DFT results

When Hg(PF6)Cl (C2) is calculated with r2SCAN+rVV10, the hole mass (normal to the ab plane) is 1.8 m_e and the hole mass (along a) is 11 m_e. We ran DFT-r2SCAN on NaSm<sub>3</sub>SiS<sub>7</sub> (#173) and found that its hole mass (in the ab plane) is 2.2 m_e and its hole mass (along c) is 1.9 m_e. When Cu15Nb2V3S20 (P-42m) is calculated with DFT-r2SCAN, the hole mass (in the ab plane) is 0.78 m_e and the hole mass (along c) is 5.4 m_e. When Li<sub>2</sub>PaPuO<sub>6</sub> (#148) is calculated with DFT-r2SCAN, the hole mass (in the ab plane) is 6.1 m_e and the hole mass (along c) is 4.1 m_e. We ran DFT-r2SCAN on RbTl(CO<sub>3</sub>)<sub>2</sub> (#15) and found that its hole mass (along b) is 1.6 m_e, its hole mass (at 2° from a) is 2.1 m_e and its hole mass (at 2° from the normal to the ab plane) is 46 m_e. We ran DFT-r2SCAN on TmAgSe<sub>2</sub> (#19) and found that its hole mass (along b) is 0.46 m_e, its hole mass (along c) is 0.60 m_e and its hole mass (along a) is 0.92 m_e. When BaTe<sub>3</sub>S<sub>6</sub> (#36) is calculated with r2SCAN+rVV10, the hole mass (along a) is 0.28 m_e, the hole mass (along c) is 0.62 m_e and the hole mass (along b) is 4.1 m_e. When NaRhSeS (#160) is calculated with DFT-r2SCAN, the hole mass (in the ab plane) is 1.5 m_e and the hole mass (along c) is 2.0 m_e. We ran DFT-r2SCAN on Mg<sub>2</sub>GaPN<sub>4</sub> (#31) and found that its hole mass (along a) is 0.72 m_e, its hole mass (along c) is 6.4 m_e and its hole mass (along b) is 12 m_e. When C<sub>10</sub>H<sub>18</sub>O<sub>4</sub>S<sub>2</sub> (#14) is calculated with r2SCAN+rVV10, the hole mass (at 3° from c) is 2.8 m_e, the hole mass (along b) is 13 m_e and the hole mass (at 3° from the normal to the bc plane) is 28 m_e. When CdNpTiO6 (P-31c) is calculated with DFT-r2SCAN, the hole mass (in the ab plane) is 42 m_e and the hole mass (along c) is 18 m_e. We ran DFT-r2SCAN on BiAlO<sub>3</sub> (#54) and found that its hole mass (along b) is 1.2 m_e, its hole mass (along a) is 1.2 m_e and its hole mass (along c) is 1.4 m_e. When CsTi<sub>2</sub>Cl<sub>7</sub> (#11) is calculated with r2SCAN+U+rVV10, the hole mass (along b) is 46 m_e. We ran r2SCAN+rVV10 on Rb2ThI2Cl4 (I4/mmm) and found that its hole mass (in the ab plane) is 4.4 m_e and its hole mass (along c) is 1.2 m_e. We ran r2SCAN+rVV10 on NaSrAuSe<sub>2</sub> (#13) and found that its hole mass (at 16° from [10−1]) is 0.55 m_e, its hole mass (at 20° from the normal to the bc plane) is 0.74 m_e and its hole mass (along b) is 1.1 m_e. We ran r2SCAN+rVV10 on ordered Ba<sub>0.5</sub>Sr<sub>0.5</sub>Br<sub>2</sub> (#166) and found that its hole mass (in the ab plane) is 0.99 m_e and its hole mass (along c) is 1.0 m_e.